Calculated properties

[r²SCAN] BaAg4Ga2 in Cmmm: calculated band gap = 0.00 eV